When a Cl atom (bonded to Ta, and to Si of the surface) of intact adsorbed TaCl5 on clean (010)-oriented NiSi surface (Pnma convention, b shorter than a and c) (adsorption density 0.89 nm⁻²) is calculated with RPBE ΔSCF on r²SCAN+rVV10 geometries (remark: its lab check passed, but had no case like this; the thin slab distorts; the surface is metastable, as it has a lower form; at best metastable, as a reacted form is lower), the core-level Cl 2p3/2 binding energy (from the Fermi level, calibrated to one measured line) is 199.39 eV.
When Mg_{Al}-B_{Al} in AlN (ground-state structure at each charge state q) is calculated with HSE (remark: its two charges lie on unlike sites or axes; not checked against measurements), the transition level above the valence band top at a hydrostatic volume change of -1.5% (0/-1) is 1.212 eV, the transition level above the valence band top at a hydrostatic volume change of +1.5% (0/-1) is 1.443 eV, the transition level above the valence band top at -2% biaxial strain in the (001) plane (0/-1) is 1.261 eV, the transition level above the valence band top at +2% biaxial strain in the (001) plane (0/-1) is 1.410 eV, the transition level above the valence band top at -1% strain under uniaxial stress along [100] in the most favourable orientation (0/-1) is 1.370 eV and the transition level above the valence band top at +1% strain under uniaxial stress along [100] in the most favourable orientation (0/-1) is 1.359 eV.
When the reaction CCHCHC(C)CHC* → CCHCHCCHC* + C* on Ru(0001) is calculated with optB88-vdW//rev-vdW-DF2 (remark: the same calculation in rev-vdW-DF2 missed its lab check), the activation barrier from the adsorbed reactant is 0.90 eV.
When [IrCl(H2O)5]³⁺ in aqueous solution (octahedral, S = 1/2) is calculated with B3LYP-D4/C-PCM with no outer waters, the O-H bond length of the most positive H is 0.979 Å, the zero-point energy is 353.9 kJ/mol and the coordination number of Ir is 6.
We ran r²SCAN on interstitial K in anatase TiO2 in I41/amd and found that its distance from the K atom to its nearest neighbour, O (charge +1) is 2.28 Å.
We ran r²SCAN on r²SCAN+rVV10 geometries on a surface O atom (bonded to 2 Al, and to Nb of the adsorbate; 0.3 Å above the adsorbate-free surface's top heavy atom) beside reacted NbCl5 (split into Cl4Nb (on Al and O) and Cl (on Al)) on bare (0001) surface of α-Al2O3 (adsorption density 0.73 nm⁻²) (remark: other products may be lower) and found that its Bader charge of O (ground state) is -1.32 e and its Bader charge of O (with the core hole, counting its charge) is -0.84 e.
When MoOCl4* on Mo(321) is calculated with optB88-vdW//rev-vdW-DF2 (remark: the same calculation in rev-vdW-DF2 missed its lab check on binding energies), the harmonic free energy of adsorption at 10 Pa (200 °C) is -5.40 eV, the harmonic free energy of adsorption at 10 Pa (300 °C) is -5.13 eV and the harmonic free energy of adsorption at 10 Pa (400 °C) is -4.85 eV.
We ran harmonic transition-state theory on optB88-vdW//rev-vdW-DF2 on WO(OH)Cl2(ads) → WOCl2(ads) + OH(ads) on Si-terminated t-WSi2(112) (remark: the same calculation in rev-vdW-DF2 missed its lab check on barriers; the surface itself rearranges) and found that its log10 of the forward rate constant in s⁻¹ (200 °C) is 11.9, its log10 of the forward rate constant in s⁻¹ (300 °C) is 12.1, its log10 of the forward rate constant in s⁻¹ (400 °C) is 12.3 and its log10 of the backward rate constant in s⁻¹ (300 °C, per site at unit coverages) is 6.2.
When Ru migration by the vacancy mechanism in ZrN in Fm-3m (on N's site, paired with a vacancy of N) is calculated with RPBE on r²SCAN geometries (remark: not checked against measurements; activation energies built on it missed their lab check), the migration barrier (in all three dimensions) is 2.83 eV and the top of the highest hop in which the guest moves (above the lowest guest-vacancy pair) is 1.67 eV.
When the aqueous cleavage of the Si-O bond of SiH-O at a corner of the cage Si4O6, whose other corners bear H (a cluster model of hydrogen silsesquioxane) by HF2⁻ (explicit solvation by 3 further H2O, 1 mol dm⁻³ etchant, by an associative mechanism) is calculated with ωB97M-V/C-PCM//B3LYP-D4 (remark: this method missed its lab check; no saddle was found, so a constrained structure stands in for it), the Gibbs energy of the first transition state relative to the separated reactants (Si-F forms, 25 °C) is 37.4 kJ/mol.
We ran scalar-relativistic r²SCAN on the As–Re pair (neutral atoms, isolated) (different orbitals for different spins, lowest state found) and found that its expectation value of S² (0.8 Å apart) is 0.00, its expectation value of S² (0.9 Å apart) is 0.00, its expectation value of S² (1 Å apart) is 0.00, its expectation value of S² (1.1 Å apart) is 0.00, its expectation value of S² (1.2 Å apart) is 0.02 and its expectation value of S² (1.3 Å apart) is 2.01.
When the reaction O-H* + Ru(EtCp)2 → O-Ru(EtCp)* + EtCpH (Ru(EtCp)2 = bis(ethylcyclopentadienyl)ruthenium) on TiN(111) capped by 1 ML O in the next-layer N positions, with one in three O bearing H (0.93 nm² surface unit cell) is calculated with optB88-vdW//r²SCAN+rVV10 (remark: not checked against measurements), the reaction energy (from the separated reactants to the adsorbed products) is 0.23 eV, the reaction energy (from the separated reactants to the separated products) is 0.78 eV and the desorption energy of the gaseous product is 0.56 eV.
We ran rev-vdW-DF2 on the band of the bend of OH bonded to Si (mixed with the Si-O stretch of OH bonded to Si; motion of the slab's own bonds; the higher in wavenumber of 2 such; one mode per cell) at the reacting site after the step O-H* + O-SiMe2(NMe2)* → (O)2SiMe2* + HNMe2 (earlier: SiMe2(NMe2)2 binds at O-H and loses NMe2 as HNMe2) on a-SiO2 with 4.1 surface OH sites per nm² (1.5 nm² supercell) (remark: such values missed their lab check in r2SCAN+rVV10; one small patch, and a learned potential made the glass; the product may have lower forms) and found that its harmonic wavenumber is 1037 cm-1.
When [Ce(OH)(H2O)7]²⁺ dissolved in water (dodecahedral, doublet) is calculated with ωB97M-V/SMD//B3LYP-D4 with no outer waters, the Wiberg bond order from Ce to hydroxide is 0.96, the lowest Wiberg bond order from Ce to water is 0.22 and the highest Wiberg bond order from Ce to water is 0.29.
When the Li–K pair (neutral atoms, isolated) (lowest electronic state found, head-on collision, vs. center-of-mass energy) is calculated with scalar-relativistic CCSD(T) (remark: not checked against measurements), the distance of closest approach (at 1 eV) is 1.978 Å, the distance of closest approach (at 3 eV) is 1.618 Å, the distance of closest approach (at 10 eV) is 1.258 Å, the distance of closest approach (at 30 eV) is 0.966 Å, the distance of closest approach (at 100 eV) is 0.639 Å and the distance of closest approach (at 300 eV) is 0.4179 Å.
When the Cu_Al–Ti_Al defect pair in Al in Fm-3m, no. 225 (2.91 Å pair in a 108-site cell, parent sites 2.82 Å apart, 4 host atoms common to both first shells) is calculated with RPBE on rescaled r²SCAN geometries (remark: the same calculation in r2SCAN missed its lab check on indium's pairs in Cu and Ag; takes r2SCAN's k-mesh correction, which is too large for this functional; may not be converged with the k-mesh), the binding energy (positive if they attract) is -0.012 eV.
When off-center Cl on the Cu site in CuAl in C2/m, no. 12 (4i Wyckoff site of Cu, closest atom Al at a distance of 2.49 Å, unit cell with β = 125°) is calculated with RPBE + defect scattering theory (remark: not checked against measurements; a host atom left its site as it relaxed), the residual resistivity in the dilute limit (averaged over directions) is 20.0 μΩ cm per at.%.
We ran transition-state theory on PBEsol with r²SCAN+rVV10's prefactor on a single H adatom on W(110) (remark: the same calculation in r2SCAN+rVV10 missed its lab check on barriers) and found that its rate per path of hopping in the easiest direction (25 °C) is 3.4e+11 s⁻¹.
We ran DD-r²SCAN on P on Si's site next to a vacancy of N in β-Si3N4 in P63/m (in its lowest form at each charge) (remark: its two charges lie on unlike sites or axes; not checked against measurements) and found that its transition level above valence band (0/-3) is 4.78 eV, its pressure coefficient of the transition level's height above the valence band (0/-3) is 26 meV/GPa and its pressure coefficient of the transition level's depth below the conduction band (0/-3) is -12 meV/GPa.
When the surface reaction AlHI2* → AlI2* + H* on the Al-terminated γ-TiAl(110) surface is calculated with optB88-vdW//rev-vdW-DF2 (remark: the same calculation in rev-vdW-DF2 missed its lab check), the activation barrier from the adsorbed reactant is 0.19 eV and the energy of the transition state relative to the gas-phase reactant is -2.06 eV.
We ran harmonic transition-state theory on r²SCAN+rVV10//rev-vdW-DF2 on CH2CHCHCHO* → CH2CHCHCO* + H* on Ir(211) (remark: the same calculation in rev-vdW-DF2 missed its lab check on barriers) and found that its log10 of the forward rate constant in s⁻¹ (200 °C) is 5.0, its log10 of the forward rate constant in s⁻¹ (300 °C) is 6.4, its log10 of the forward rate constant in s⁻¹ (400 °C) is 7.5 and its log10 of the backward rate constant in s⁻¹ (300 °C, per site at unit coverages) is 5.3.
We ran HSE06+D3(BJ) on a Se vacancy with added O near the interface of amorphous HfO2 on monolayer WSe2 (distance to interface 1 = 1.6 Å, in 1L-WSe2) (remark: one site in one model; one charge is only metastable; this method missed its lab check) and found that its transition level above valence band of monolayer WSe2 (0/-2) is 2.02 eV.
We ran ωB97M-V//ωB97X-D3(BJ) on the gas-phase dissociation Zr(NMe2)2⁻ → Zr(NMe2)⁻ + NMe2 (remark: not checked against measurements) and found that its dissociation energy at 0 K is 3.69 eV.
We ran rev-vdW-DF2//r²SCAN+rVV10 on HfCl4 adsorption on diamond(100)-(2 × 1) with both dimer atoms each bearing one H (not dissociated, surface concentration 0.99E14 cm-2) (remark: not checked against measurements) and found that its adsorption energy (negative if bound) is -0.33 eV.
When one Ne atom in SiBCN (amorphous, 8 at% H, model formula Si28B24N54C8H10) (migration saddle point at a single cell's bottleneck, within a ring of 7 Si, 2 B and 9 N, nearest atom of the unperturbed glass 1.73 Å from the center, Ne–H the shortest contact at 1.84 Å) is calculated with r²SCAN+rVV10 (remark: the glass is a bond-switching model; the top is approximate, as no saddle converged), the harmonic wavenumber of the guest with the glass held still (highest mode) is 240 cm-1 and the harmonic wavenumber of the guest with the glass held still (2nd highest mode) is 80 cm-1.
When a-Ga-Zn-O (Ga:Zn = 2:1) containing an O_i defect (at a site where it rests at charge 0 as a peroxide ion, with O bonded to Ga at 1.92 Å, Zn at 1.96 Å, and O bonded to Ga at 1.87 Å) is calculated with DD-PBE0 (remark: a learned potential made the glass; not checked against measurements, and a related check on crystals missed; a single hole may be bound too weakly; one site in one model; a lower form of another sort isn't counted), the transition level below conduction band (0/-1) is 2.14 eV, the transition level below conduction band (-1/-2) is 2.71 eV, the transition level above valence band (0/-1) is 1.94 eV and the transition level above valence band (-1/-2) is 1.38 eV.
We ran ωB97M-V//ωB97X-D3(BJ) on the gas-phase dissociative ionization e⁻ + OiPr → iPr⁺ + O + 2 e⁻ (parent molecule: isopropoxyl radical) (remark: not checked against measurements) and found that its thermochemical threshold energy at 0 K is 11.21 eV.
We ran HSE on a-In-Ga-Zn-O (In:Ga:Zn = 1:2:1) containing an H_i defect (mean over 3 sites with 1 In + 1 Ga + 1 Zn around the hydroxyl's O, Fermi level at the conduction band minimum, against ½H2) (remark: a learned potential made the glass; not checked against measurements) and found that its formation energy (charge +1) is -0.20 eV.
We ran LDA on wurtzite GaN with Be on 4.17% of the cation sites and Ti on 4.17% of the cation sites (stress-free, one quasi-random Ga44Be2Ti2N48 cell) (remark: not checked against measurements) and found that its static permittivity perpendicular to c (at fixed strain) is 10.14 and its static permittivity along c (at fixed strain) is 11.36.
We ran ωB97M-V//r²SCAN+rVV10 on the reaction HfBr* + 3 F* → Hf vacancy + HfF3Br(g) at a top Hf atom (originally bonded to 6 F) on HfF4 (100) (surface unit cell of 1.52 nm²) (remark: not checked against measurements) and found that its desorption energy of the etch product is 3.63 eV.
When a single H trapped at an O vacancy in amorphous In–Ga–O with an In:Ga cation ratio of 1:2 (averaged over sites) is calculated with r²SCAN + transition-state theory (remark: a learned potential made the glass; not checked against measurements), the log10 of the lowest-barrier hop's rate per second (charge +1, H moves among the metals, at 100 °C) is -5.3, the log10 of the lowest-barrier hop's rate per second (charge +1, H moves among the metals, at 250 °C) is 0.0 and the log10 of the lowest-barrier hop's rate per second (charge +1, H moves among the metals, at 400 °C) is 3.0.
We ran RPBE//rev-vdW-DF2 on Cp adsorbed on Si-terminated CoSi2(111) precovered with 2.0 Co(Cp) per nm² (1.49 nm² surface supercell) (remark: the same calculation in rev-vdW-DF2 missed its lab check on clean surfaces) and found that its formation energy (against CH4(g) and H2(g)) is 7.42 eV.